First-principles data

DFT (PBEsol) run on ordered CaGa1.5Al0.5 (space group Cm, monoclinic) (remark: without LO-TO splitting) finished: highest Γ-point phonon frequency = 291 cm-1
MACE-MPA-0 (machine-learned potential) run on CsOsF6 (space group R-3m, rhombohedral) (remark: without LO-TO splitting) finished: highest Γ-point phonon frequency = 637 cm-1
PET-OMAD-S (machine-learned potential) run on VRu2Zn (space group P4/mmm, tetragonal), external pressure of 16 GPa (remark: without LO-TO splitting) finished: highest Γ-point phonon frequency = 310 cm-1
EAM (force field) run on Zr2NiAl8 (space group P4/mmm, tetragonal) (remark: without LO-TO splitting) finished: highest Γ-point phonon frequency = 283 cm-1
DFT (PBEsol) run on Cd2Be2S3Se (space group R3m, rhombohedral), -1.5% uniaxial deformation along [1-100] (remark: without LO-TO splitting) finished: highest Γ-point phonon frequency = 613 cm-1
r2SCAN meta-GGA run on VAl (space group P21/m, monoclinic) (remark: without LO-TO splitting) finished: highest Γ-point phonon frequency = 394 cm-1
PET-OMAD-S (machine-learned potential) run on Ca2Ir (space group Fm-3m, cubic) (remark: without LO-TO splitting) finished: highest Γ-point phonon frequency = 209 cm-1
DFT (PBEsol) run on ZnCoB (space group P4/nmm) (remark: without LO-TO splitting) finished: highest Γ-point phonon frequency = 578 cm-1
HSE06 hybrid DFT run on CdHgZn2S4 (space group R3m, rhombohedral) (remark: without LO-TO splitting) finished: highest Γ-point phonon frequency = 335 cm-1
BLYP run on AgTlGeF6 (space group P312, trigonal) (remark: without LO-TO splitting) finished: highest Γ-point phonon frequency = 512 cm-1
DFT (PBEsol) run on Cu3Au-type TiPt3 (remark: without LO-TO splitting) finished: highest Γ-point phonon frequency = 178 cm-1
EAM (force field) run on AuAl (space group Pm-3m), on the lattice of PdAl (remark: without LO-TO splitting) finished: highest Γ-point phonon frequency = 213 cm-1
CHGNet 0.3.0 (machine-learned potential) run on CdIr2Sn2 (space group P-3m1), +3% biaxial strain in the (0001) plane (remark: without LO-TO splitting) finished: highest Γ-point phonon frequency = 136 cm-1
DFT (PBEsol) run on B2CS (space group I-42d, tetragonal) (remark: without LO-TO splitting) finished: highest Γ-point phonon frequency = 1023 cm-1
DFT (PBEsol) run on LaRu2GeP (space group I4mm, tetragonal) (remark: without LO-TO splitting) finished: highest Γ-point phonon frequency = 368 cm-1
PET-OMat-S (machine-learned potential) run on Ti5MoAu2 (space group P-4m2, tetragonal) (remark: without LO-TO splitting) finished: highest Γ-point phonon frequency = 316 cm-1